Simulation summary

pristine AlN (10-10) facet, surface Al atom (bonded to 3 N, and to F of the adsorbate; 0.1 Å above the adsorbate-free surface's top heavy atom; one of 2 alike) beside reacted BF3 (split into BF2 (on Al and N) and F (on Al)), coverage 1.08 per nm²
functional: HSE06 ΔSCF on r2SCAN+rVV10 geometries
remark: its lab check passed, but had no case like this; other products may be lower
binding energy offset of the aluminum 2p3/2 photoemission peak from the substrate's own peak: 0.97 eV

(0001)-oriented α-Al2O3 with its surface hydroxylated to 15.3 bridging OH per nm², Al atom (in C3H7AlO; bonded to O, and to 3 O of the surface) of the adsorbed product of the step O-H* + O-AlMe(OiPr)* → (O)2Al(OiPr)* + CH4 (earlier: AlMe2(OiPr) monomer binds at O-H and loses Me as CH4), coverage 0.73 per nm²
functional: HSE06 ΔSCF on r2SCAN+rVV10 geometries
remark: not checked against measurements; the product may have lower forms
Al 2p3/2 XPS chemical shift with respect to Al bound to O and 2 C in gas-phase dimethylaluminium isopropoxide: -2.14 eV